DFT results

Compound & Space group & Case & Functional & Remark & Spin density integrated over the atom's Voronoi cell [electrons] \\
\hline
monoclinic HfO2 & P2_1/c & H-Ba pair (H_i–Ba_Hf), charge 0, spin 1/2, about C1 symmetry, nucleus: Hf with 7 O at 2.00 to 2.77 Å, 2.77 Å from the atom with the most spin & DD-PBE0 on HSE06 geometries & this charge is never the stable one & -0.009 \\